Formula; System; Theory; Remark; Share of the assigned vibration in the band [%]
alpha-cristobalite SiO2 (101) surface carrying 4.9 × 10¹⁴ single silanols/cm²; "band of the skeletal bend at C bonded to three C and Ru (mixed with the C-C stretch of CH3 bonded to C; the highest in wavenumber of 4 such; one mode per cell) at the reacting site after the step O-H* + Ru(EtCp)(dmpd) → O-Ru(dmpd)* + EtCpH (dmpd = 2,4-dimethylpentadienyl), computational cell 1.6 nm² in area"; r²SCAN+rVV10; the product may have lower forms; 24
amorphous InGaZnO4 with 6.9 OH per nm²; band of the Ga-O stretch of O bonded to Ga and W (one mode per cell) at the reacting site after the step O-H* + WF6 → O-WF5* + HF, 1.2 nm² cell; r²SCAN+rVV10; "one small patch, and a learned potential made the glass; the product may have lower forms; less sure, as it couples to atoms that were held"; 62
clean (110) surface of molybdenum; "band of the antisymmetric stretch of H bonded to B and Mo (mixed with the symmetric stretch of H bonded to B and Mo; one mode per cell) at the reacting site after the step BH3 → BH2* + H*, computational cell 1.1 nm² in area"; r²SCAN+rVV10; the product may have lower forms; 71
clean (0001) surface of ruthenium; "band of the skeletal bend at N bonded to two C and two Ru (mixed with the rock of CH3 bonded to N; symmetric Ru-N stretch of N bonded to two C and two Ru; the higher in wavenumber of 2 such; one mode per cell) at the reacting site after the step SiMe3* → SiMe2* + Me* (earlier: SiMe3(NMe2) dissociates at its bond to NMe2), computational cell 1.0 nm² in area"; r²SCAN+rVV10; the product may have lower forms; 50
(2×1)-reconstructed Si0.5Ge0.5(100) surface with each dimer atom capped by a single H; "band of the rock of CH3 bonded to N (mixed with the rock of CH3 bonded to C; the higher in wavenumber of 2 such; 3 modes per cell) at the reacting site after the step Si-H* + Hf(NEtMe)4 → Si-Hf(NEtMe)3* + HNEtMe, computational cell 1.2 nm² in area"; r²SCAN+rVV10; "one random arrangement of the alloy; the product may have lower forms"; 30
otherwise H-covered 4H-SiC(11-20); "band of the C-Si stretch of SiH3 bonded to C (mixed with the motion of the slab's own bonds; one mode per cell) at the reacting site after the step SiH4(g) → SiH3* + H* (at two bonded surface atoms (bare Si and bare C)), 1.1 nm² cell"; r²SCAN+rVV10; the product may have lower forms; 40
β-Si3N4(0001) with NH2 and NH coverages of 6.0 and 6.0 nm⁻²; "band of the rock of NH2 bonded to Si (mixed with the Si-N stretch of NH2 bonded to Si; motion of the slab's own bonds; the lower in wavenumber of 2 such; one mode per cell) at the reacting site after the step N-H* + HfBr4 → N-HfBr3* + HBr, computational cell 1.5 nm² in area"; r²SCAN+rVV10; "the product may have lower forms; less sure, as it couples to atoms that were held"; 50
bare Ta(110); "band of the bend of CH bonded to two C and two Ta (mixed with the C-C stretch of CH bonded to two C and two Ta; the 7th highest in wavenumber of 9 such; one mode per cell) at the reacting site after the step RuCp2 → Ru(C5H5)* + C5H5*, 1.2 nm² cell"; r²SCAN+rVV10; the product may have lower forms; 48
clean (111) surface of iridium; "band of the skeletal bend at C bonded to three C and Ru (mixed with the C-C stretch of CH2 bonded to two C; skeletal bend at CH bonded to two C and Ru; the lower in wavenumber of 2 such; one mode per cell) at the reacting site after the step Ru(EtCp)2 → C14H17Ru* + H* (Ru(EtCp)2 dissociates at a C-H bond of an ethyl's CH3), computational cell 1.0 nm² in area"; r²SCAN+rVV10; the product may have lower forms; 27
hydroxylated α-Al2O3(0001), with 15.3 bridging OH per nm²; "band of the bend of OH bonded to two Al (mixed with the Si-O stretch of O bonded to two Al and Si; the 2nd highest in wavenumber of 3 such; one mode per cell) at the reacting site before the step O-SiMe3* + Al2Me6 → O-Al2Me5* + SiMe4 (earlier: SiMe3(NMe2) binds at O-H and loses NMe2 as HNMe2), 1.4 nm² cell"; r²SCAN+rVV10; -; 50
clean (111) surface of aluminum; band of the rock of CH3 bonded to C (4 modes per cell) at the reacting site after the step Ru(dmbd)(CO)3 → Ru(dmbd)(CO)2* + CO* (dmbd = 2,3-dimethylbutadiene), computational cell 1.1 nm² in area; r²SCAN+rVV10; the product may have lower forms; 64